DFT results

r2SCAN meta-GGA predicts that tetragonal HfZrTi₂O₈ (I-4) has an orientationally averaged effective hole mass (harmonic average) of 1.755 m₀.